{"compound": "Fe2Co5", "space_group": "I4/mmm", "method": "EAM (force field)", "lowest optical phonon at the zone centre (negative if imaginary) [cm⁻¹]": 87.64}